Calculated properties

r2SCAN run on Ba2HfZrO6 (P4/mmm) finished: elastic stiffness constant C33 = 329.1 GPa, elastic stiffness constant C44 = 94.84 GPa, Poisson's ratio (Voigt–Reuss–Hill average) = 0.241, longitudinal wave velocity of the polycrystalline aggregate = 6.519 km/s, S-wave velocity of the polycrystalline material = 3.810 km/s, Debye characteristic temperature from elastic data = 513.2 K
vdW-DF run on HfSTe (P-3m1) finished: V/N = 29.0 Å^3/atom